NiCr2TiO6 (R3, no. 146) | r2SCAN+U | maximum phonon frequency 730 1/cm | highest long-wavelength LO phonon frequency ωLO 712 1/cm | arithmetic mean of the phonon frequencies 400 1/cm | equivalent Debye temperature for the first phonon frequency moment 768 K | largest gap in the phonon spectrum 9 1/cm | zero-point energy 74.5 meV per atom
tetragonal CsAuI3 perovskite (I4/mmm) | r2SCAN+rVV10 | maximum phonon frequency 193 1/cm | highest long-wavelength LO phonon frequency ωLO 193 1/cm | arithmetic mean of the phonon frequencies 68 1/cm | equivalent Debye temperature for the first phonon frequency moment 131 K | largest gap in the phonon spectrum 19 1/cm | zero-point energy 12.7 meV per atom
schafarzikite-type MgSb2O4 | DFT-r2SCAN | maximum phonon frequency 751 1/cm | arithmetic mean of the phonon frequencies 339 1/cm | equivalent Debye temperature for the first phonon frequency moment 651 K | largest gap in the phonon spectrum 25 1/cm | zero-point energy 63.1 meV per atom | specific heat cv at 298 K 0.409 J/g·K
Tl2AgI3 (R-3) | r2SCAN+rVV10 | maximum phonon frequency 134 1/cm | highest long-wavelength LO phonon frequency ωLO 134 1/cm | arithmetic mean of the phonon frequencies 57 1/cm | equivalent Debye temperature for the first phonon frequency moment 110 K | largest gap in the phonon spectrum 23 1/cm | zero-point energy 10.6 meV per atom